* cubic Y2O3 (Ia-3), Ca on Y's site next to interstitial H, charge 0, on the Y site with 6 O at 2.28 Å: r2SCAN meta-GGA (remark: such values missed their lab check, which had only other elements) defect-induced change in the 3d binding energy of one yttrium atom 4.2 Å from the center of the defect (initial-state model, relative to the perfect crystal) 0.00 eV